Calculated properties

r2SCAN shifted to the HSE06 gap predicts that MgHgSi2As4 [I-4, No. 82] has a n(E ⊥ c) at 589 nm of 4.07 and a nc(589 nm) of 4.00.
r2SCAN shifted to the HSE06 gap predicts that Cu2Pd3O8 [C2/m, No. 12] has a refractive index at 589 nm for light polarized at 14° to a of 3.11, a refractive index (589 nm, 25° from c) of 3.35 and a refractive index along the b axis at 589 nm of 3.48.
r2SCAN shifted to the HSE06 gap gives heidornite (Na2Ca3B5O8(SO4)2(OH)2Cl) a refractive index (589 nm, 30° from c) of 1.61, a refractive index along the b axis at 589 nm of 1.61 and a refractive index at 589 nm for light polarized at 27° to a of 1.63.
r2SCAN shifted to the HSE06 gap predicts that AgPuF6 [R-3, No. 148] has a n(E ⊥ c) at 589 nm of 2.78 and a nc(589 nm) of 3.35.
r2SCAN shifted to the HSE06 gap gives Y3OsO7 [C2221] a RI at 589 nm (along a) of 2.26, a refractive index along the b axis at 589 nm of 2.25 and a nc(589 nm) of 2.30.
r2SCAN shifted to the HSE06 gap gives Ba2PdUO6 [C2/m] a principal refractive index at 589 nm (axis close to the bc-plane normal) of 2.15, a refractive index along the b axis at 589 nm of 2.36 and a refractive index (589 nm, 4° from c) of 2.39.
r2SCAN shifted to the HSE06 gap predicts that SrAg2F4 [C2/m, No. 12] has a nc(589 nm) of 1.58, a refractive index along the b axis at 589 nm of 1.60 and a RI (589 nm, ⊥ bc plane) of 1.65.
r2SCAN+U shifted to the HSE06 gap predicts that La2MnO5 [P21/c, No. 14] has a refractive index at 589 nm for light polarized at 4° to a of 2.41, a refractive index along the b axis at 589 nm of 2.46 and a refractive index (589 nm, nearly ⊥ ab plane) of 2.48.
r2SCAN shifted to the HSE06 gap predicts that HgB12H12 [C2/c, No. 15] has a refractive index (589 nm, 3° from c) of 1.83, a principal refractive index at 589 nm (axis close to the bc-plane normal) of 2.00 and a refractive index along the b axis at 589 nm of 2.14.
r2SCAN shifted to the HSE06 gap gives K2Ce(PO4)2 [P21/c, No. 14] a RI at 589 nm (along a) of 1.88, a refractive index along the b axis at 589 nm of 1.95 and a refractive index along c* at a wavelength of 589 nm of 1.96.
r2SCAN shifted to the HSE06 gap + SOC predicts that WSeS [P-6m2, No. 187] has a n(E ⊥ c) at 589 nm of 4.58 and a nc(589 nm) of 3.18.
r2SCAN+rVV10 shifted to the HSE06 gap gives In2GeSe4 [C2/m] a refractive index (589 nm, 3° from c) of 3.70, a refractive index along the b axis at 589 nm of 3.84 and a principal refractive index at 589 nm (axis close to the bc-plane normal) of 3.96.